First-principles data

HSE gives RbBi₂Br₇ [P1̄] an optical dielectric constant of 4.22, an optical refractive index of 2.05, a birefringence magnitude of 0.069, a reflectivity below the band gap of 0.119 and a clamped-ion polarisability of 43.2 Å³ per formula unit.